First-principles data

Crystal	Symmetry	Method	net magnetic moment μ [μ_B/atom]
Sr7Se2Cl10	C2/m	PBE	0.00
monoclinic Pb₅S₂I₆	C2/m, no. 12	r2SCAN+rVV10	0.00